compound & symmetry & case & method & remark & result & expt. \\
\hline
Zn3Si2GeN6 & P31m & Al substituting for Si, 1 in 6 & DFT (PBE) & doubtful & total spin magnetic moment of the cell 0.307 Bohr magnetons; maximum local spin moment 0.045 Bohr magnetons & - \\
TiWGe & P-62m & (10-10) surface, 12.1 Å film & r2SCAN meta-GGA & - & electronic density of states near the Fermi level (within about 0.2 eV) 0.682 states/eV per atom & - \\
berndtite (stannic sulfide) & P$\bar{3}$m1, trigonal & nanosheet, 1 monolayer & PBE+D3(BJ) & - & CBM depth below vacuum 5.19 eV & SnS2 (P-3m1): electron affinity = 4.16 eV (single crystal, 300 K, slight surface contamination, possible band bending, XPS and IPES) \\
InSb (indium monoantimonide) & Pmmn, orthorhombic & (010) facet, 9.1 Å thick & WC & - & electronic density of states near the Fermi level (within about 0.2 eV) 0.714 states/eV per atom & - \\
TiGeSi$_2$N$_4$O$_2$ & P1, triclinic & - & SevenNet-l3i5 (machine-learned potential) & - & E$_{form}$ -1.42 eV per atom & - \\
ThSc$_3$ & Pm$\bar{3}$m, cubic & - & PET-MAD-S 1.6 (machine-learned potential) & - & E$_{form}$ 0.02 eV per atom & - \\
Hg3MgS3Se & Pm & - & DFT (PBEsol) & - & cell volume per atom 25.6 Å3/atom & - \\
(001) trirutile-type magnesium ditantalate surface & - & 13.8 Å thick & PBE0@PBE & - & CBM depth below vacuum 3.72 eV & - \\